Simulation summary

| crystal | space group | theory | enthalpy of mixing ΔH$_{mix}$ with respect to pure Im$\bar{3}$m chromium and Im$\bar{3}$m molybdenum [meV atom⁻¹] |
|---|---|---|---|
| Cr1 Mo1 | Pm$\bar{3}$m | MACE-MPA-0 (machine-learned potential) | 62.31 |